We ran hybrid DFT (HSE06) on the (010) surface of ScAgTe2O8 (space group Cmmm) (7.1 Å film) and found that its electron affinity is 5.59 eV.
When hexagonal Pt2B (space group P63/mmc) is calculated with HLE17, the density of states within about 0.4 eV of the Fermi level is 0.395 states/eV per atom.
When tetragonal FePt2Ga (space group I4/mmm) is calculated with DFT-PBEsol, the longitudinal speed of sound in a polycrystal is 4.512 km/s, the transverse speed of sound in a polycrystal is 2.153 km/s and the elastic Debye temperature is 299.6 K.
We ran r2SCAN+SOC on a carbon atom occupying a nitrogen lattice site (next to 3 Hf and 3 Zr) in rhombohedral Hf3Zr5N8 (space group R-3m) (substitution level 1/16) (remark: doubtful: it includes the strain energy of another functional's geometry) and found that its substitution energy is 1.23 eV.
When an aluminum atom occupying a titanium lattice site in tetragonal Ti2Ag (space group I4/mmm) (substitution level 1/18) is calculated with hybrid DFT (HSE06), the substitution energy is -0.53 eV.
When tetragonal TaSiGe2 (space group P-4m2) is calculated with hybrid DFT (HSE06), the density of states within about 0.4 eV of the Fermi level is 0.574 states/eV per atom.
We ran DFT (r2SCAN) on a selenium atom occupying a sulfur lattice site in cubic BeCd3S4 (space group P-43m) (substitution level 1/16) and found that its calculated widest gap near the Fermi level is 2.056 eV and its calculated gap between filled and empty levels is 2.056 eV.
When the (110) facet of tetragonal Zr2FeIn (space group P4/mmm) (6.7-Å-thick slab) is calculated with hybrid DFT (HSE06) (remark: doubtful), the work function is 3.95 eV.
When a niobium atom occupying a titanium lattice site in orthorhombic Ti2MoGe6 (space group C222) (substitution level 1/8) is calculated with DFT (r2SCAN), the density of states within about 0.4 eV of the Fermi level is 0.343 states/eV per atom.
We ran DFT (LDA) on a silver atom occupying a silicon lattice site in wurtzite-stannite copper zinc silicon selenide (substitution level 1/4) (remark: doubtful: it includes the strain energy of another functional's geometry) and found that its substitution energy is 2.27 eV.
We ran BEEF-vdW on orthorhombic FeCo5Ni12 (space group Cmmm) and found that its density of states within about 0.4 eV of the Fermi level is 1.075 states/eV per atom, its spin polarisation near the Fermi level is -66.79 % and its largest spin moment on one atom is 2.686 μB.
We ran DFT-PBEsol on the (110) facet of tetragonal Ca4ZnO5 (space group I4) (10.4-Å-thick slab) and found that its surface energy is 1.21 J/m².
When the neutral platinum vacancy (12-fold site) in tetragonal YPt3P (space group I4mm) (25-atom host supercell, chemical potentials taken from the elemental phases) is calculated with PET-OMAD-S (machine-learned potential), the formation energy is 1.52 eV.
When the neutral germanium vacancy (site 1 of 9) in monoclinic Ge9Si5 (space group Cm) (42-atom supercell) is calculated with hybrid DFT (HSE06) (remark: doubtful: the moment doesn't fit the electron count, so bands are partly filled on this k-mesh), the calculated gap between filled and empty levels is 0.000 eV, the net spin moment of the cell is 0.500 μB and the largest spin moment on one atom is 0.127 μB.
We ran r2SCAN+D3(BJ)-ATM+SOC on orthorhombic Ta2Au (space group Fmmm) and found that its volume is 17.4 Å³ per atom.
When monoclinic LaY3Co2In2 (space group Cm) is calculated with DFT (r2SCAN), the volume is 24.6 Å³ per atom.
When a bismuth atom occupying a tin lattice site in orthorhombic Si2GeSn (space group Imm2) (substitution level 1/8) is calculated with r2SCAN+SOC, the density of states within about 0.4 eV of the Fermi level is 0.169 states/eV per atom.
When LaY3Pd12 (space group P4/mmm) is calculated with mBEEF, the density of states within about 0.4 eV of the Fermi level is 0.528 states/eV per atom.
When neutral antisite silver on the titanium sublattice in cubic Ag3InTiSe4 (space group P-43m) (36-atom supercell) is calculated with DFT (r2SCAN), the net spin moment of the cell is 3 μB and the largest spin moment on one atom is 0.201 μB.
When the (010) facet of orthorhombic Mg2La3Pt2AuIn (space group Amm2) (6.6-Å-thick slab) is calculated with DFT (r2SCAN), the work function is 2.76 eV.
When a platinum atom occupying a gold lattice site in tetragonal NiAu2In (space group P4/mmm) (substitution level 1/16) is calculated with DFT-PBEsol, the density of states within about 0.4 eV of the Fermi level is 0.460 states/eV per atom.
We ran hybrid DFT (HSE06) on a bromine atom occupying a selenium lattice site in rhombohedral YAgOSe (space group R-3m) (substitution level 1/8) and found that its calculated widest gap near the Fermi level is 0.752 eV and its calculated gap between filled and empty levels is 0.000 eV.
We ran DFT-PBEsol on tetragonal Mg6CuZn (space group I4/mmm) and found that its lowest optical phonon at the zone centre (negative if imaginary) is 58.47 cm⁻¹.
We ran SevenNet-l3i5 (machine-learned potential) on N substituting for O in Zr3NbO (space group R-3m) (1 in 7) and found that its substitution energy is 2.23 eV.